Crystal	Space group	Case	Method	Remark	Result
Ti2BN(100) surface	Cmcm	t_film = 7.8 Å	HSE12s	-	average DOS within approximately ±0.2 eV of the Fermi level 0.345 states/eV per atom
Zr2TiCu	-	(110) film, about 11 Å thick	r2SCAN	-	average DOS within approximately ±0.2 eV of the Fermi level 1.184 states/eV per atom
Sc3Zr(110) surface	P4/mmm	t_film = 4.5 Å	PBEsol	-	average DOS within approximately ±0.2 eV of the Fermi level 2.073 states/eV per atom
Rh2Cu5(110) surface	C2/c	t_film = 8.3 Å	r2SCAN	-	average DOS within approximately ±0.2 eV of the Fermi level 1.018 states/eV per atom
VWRu	-	slab model of the (100) surface, roughly 8 Å in thickness, outermost Ru sites occupied by Ni	PBEsol	-	average DOS within approximately ±0.2 eV of the Fermi level 1.041 states/eV per atom
CuAl4(10-11) surface	R-3m	t_film = 12.1 Å	PBEsol	-	average DOS within approximately ±0.2 eV of the Fermi level 0.347 states/eV per atom
CuGaAl(100) surface	P4/nmm	t_film = 10.2 Å	PBEsol	doubtful	average DOS within approximately ±0.2 eV of the Fermi level 0.285 states/eV per atom
Y3PtAl3Ge2	P-62m	-	r2SCAN	-	average DOS within approximately ±0.2 eV of the Fermi level 0.400 states/eV per atom
Y3PtIn5	P-62m	-	r2SCAN	-	average DOS within approximately ±0.2 eV of the Fermi level 0.266 states/eV per atom
TaMn2Si(110) surface	Fm-3m	t_film = 4.1 Å	PBEsol+SOC	-	average DOS within approximately ±0.2 eV of the Fermi level 0.827 states/eV per atom; highest spin magnetic moment among all atomic sites 1.654 μ_B; largest magnitude of the atomic orbital moment μ_L 0.040 μ_B
Ca4YSe5	I4/m	(110) surface, 13.0 Å film	r2SCAN	-	average DOS within approximately ±0.2 eV of the Fermi level 0.260 states/eV per atom
MgRhIn2(001) surface	Cmcm	t_film = 12.6 Å	HSEsol	-	average DOS within approximately ±0.2 eV of the Fermi level 0.425 states/eV per atom
ZrTi3Nb3(110) surface	P21/m	t_film = 7.7 Å	PBEsol	-	average DOS within approximately ±0.2 eV of the Fermi level 1.420 states/eV per atom
Sc2O(101) surface	I41/amd	t_film = 11.9 Å	HSE12s	-	average DOS within approximately ±0.2 eV of the Fermi level 0.604 states/eV per atom
MnFe2F8(101) surface	I-42m	t_film = 4.3 Å	PBEsol	not the ground state	average DOS within approximately ±0.2 eV of the Fermi level 0.542 states/eV per atom; DOS spin polarization near E_F -24.59 %; highest spin magnetic moment among all atomic sites 3.592 μ_B
WAg(100) surface	Cmme	t_film = 4.7 Å	v2-sregTM	-	average DOS within approximately ±0.2 eV of the Fermi level 0.673 states/eV per atom
La5PtZn4(101) surface	P4/mmm	t_film = 14.5 Å	vdW-DF2	-	average DOS within approximately ±0.2 eV of the Fermi level 1.110 states/eV per atom
MAX-phase Mo2GaC	-	-	LDA	-	average DOS within approximately ±0.2 eV of the Fermi level 0.567 states/eV per atom
Y2Rh2Zn	C2/c	-	HSE12s	-	average DOS within approximately ±0.2 eV of the Fermi level 0.434 states/eV per atom
SrAu2AgAl2	-	slab model of the (11-20) surface, with a thickness of about 9 Å	mBEEF	-	average DOS within approximately ±0.2 eV of the Fermi level 0.474 states/eV per atom
Nb2CSi(11-20) surface	P63/mmc	t_film = 6.4 Å	r2SCAN	-	average DOS within approximately ±0.2 eV of the Fermi level 0.475 states/eV per atom
FeAs4(001) surface	C2/m	t_film = 9.3 Å	HSE12s	-	average DOS within approximately ±0.2 eV of the Fermi level 0.350 states/eV per atom
LaYZn2In2	P-3m1	(11-20) surface, 9.3 Å film	AM05	-	average DOS within approximately ±0.2 eV of the Fermi level 0.756 states/eV per atom
Au3Sn2Bi2(110) surface	C2/m	t_film = 12.1 Å	r2SCAN+SOC	-	average DOS within approximately ±0.2 eV of the Fermi level 0.411 states/eV per atom